| compound | space group | functional | result |
|---|---|---|---|
| monoclinic Mg2HfTaN4 | P2/m | r2SCAN meta-GGA | imaginary part of the interband dielectric function at 3 eV 0.52; imaginary part of the interband dielectric function at 5 eV 2.9 |
| tetragonal YHfNi | P4/nmm | r2SCAN meta-GGA | imaginary part of the interband dielectric function at 0.5 eV 36; imaginary part of the interband dielectric function at 0.75 eV 17; imaginary part of the interband dielectric function at 1 eV 16; imaginary part of the interband dielectric function at 1.25 eV 20; imaginary part of the interband dielectric function at 1.5 eV 21; imaginary part of the interband dielectric function at 2 eV 18 |
| monoclinic Ca2CuGa | P21/m | r2SCAN meta-GGA | imaginary part of the interband dielectric function at 3 eV 4.9; imaginary part of the interband dielectric function at 5 eV 4.0 |
| cubic HfRhIrIn | F-43m | r2SCAN meta-GGA | imaginary part of the interband dielectric function at 3 eV 17; imaginary part of the interband dielectric function at 5 eV 16 |
| hexagonal Mg2RhIn3 | P63/mmc | r2SCAN meta-GGA | imaginary part of the interband dielectric function at 0.5 eV 81; imaginary part of the interband dielectric function at 0.75 eV 39; imaginary part of the interband dielectric function at 1 eV 27; imaginary part of the interband dielectric function at 1.25 eV 29; imaginary part of the interband dielectric function at 1.5 eV 29; imaginary part of the interband dielectric function at 2 eV 24 |
| hexagonal Y3Pd5Ag | P63/mcm | r2SCAN meta-GGA | imaginary part of the interband dielectric function at 0.5 eV 99; imaginary part of the interband dielectric function at 0.75 eV 47; imaginary part of the interband dielectric function at 1 eV 22; imaginary part of the interband dielectric function at 1.25 eV 13; imaginary part of the interband dielectric function at 1.5 eV 9.8; imaginary part of the interband dielectric function at 2 eV 8.7 |
| La2Pd2In | P4/mbm | r2SCAN meta-GGA | imaginary part of the interband dielectric function at 3 eV 12; imaginary part of the interband dielectric function at 5 eV 7.4 |
| orthorhombic SrYPt2 | Pmn21 | r2SCAN meta-GGA | imaginary part of the interband dielectric function at 0.5 eV 38; imaginary part of the interband dielectric function at 0.75 eV 22; imaginary part of the interband dielectric function at 1 eV 25; imaginary part of the interband dielectric function at 1.25 eV 17; imaginary part of the interband dielectric function at 1.5 eV 19; imaginary part of the interband dielectric function at 2 eV 18 |
| orthorhombic YbCd3O4 | Cmmm | r2SCAN meta-GGA | imaginary part of the interband dielectric function at 0.5 eV 5.0; imaginary part of the interband dielectric function at 0.75 eV 1.7; imaginary part of the interband dielectric function at 1 eV 1.6; imaginary part of the interband dielectric function at 1.25 eV 1.1; imaginary part of the interband dielectric function at 1.5 eV 0.96; imaginary part of the interband dielectric function at 2 eV 0.60 |
| NbFeRh2 | P4/mmm | r2SCAN meta-GGA | imaginary part of the interband dielectric function at 3 eV 30; imaginary part of the interband dielectric function at 5 eV 9.3 |
| orthorhombic YScZn10 | Pmmm | r2SCAN meta-GGA | imaginary part of the interband dielectric function at 3 eV 23; imaginary part of the interband dielectric function at 5 eV 7.4 |
| trigonal Ti3TaAl2 | P-3m1 | r2SCAN meta-GGA | imaginary part of the interband dielectric function at 3 eV 18; imaginary part of the interband dielectric function at 5 eV 7.2 |